Simulation summary

compound, symmetry, theory, formation energy per atom [eV atom⁻¹]
BaZrTe3, Pnma, r2SCAN, -1.48
YCrB4, Pbam, PBEsol, -0.72
cubic Cs2AgSbCl6, -, r2SCAN+rVV10, -1.59
Hg2Tl7, C2/m, r2SCAN, -0.01